potassium thallium chloride KTlCl2 in Fm-3m, (110) surface, 5.3 Å film | WC (remark: doubtful: it includes the strain energy of another functional's geometry) | E_surf: 0.22 J/m2
Li2ReO3 in R-3c, neutral Li interstitial, 48-atom cell, from the pure elements | PET-OMat-S (machine-learned potential) | defect formation enthalpy ΔHf: 1.19 eV
BaAu3Ge in C2/m, Zn substituting for Au (4-fold site), 1 in 18 | r2SCAN+rVV10 | density of states within about 0.4 eV of the Fermi energy: 0.361 states/eV per atom
Ca2Ir2InSn3 intermetallic in Cm, (010) surface, 4.3 Å film | DFT (PBEsol) | computed band-gap energy: 0.00 eV